DFT-r2SCAN run on monoclinic Ba4 P1 Pt1 (P2/m), -0.5% biaxial strain in the (010) plane finished: lowest q = 0 optical phonon frequency ν_opt (minus sign if imaginary) = 46.53 cm⁻¹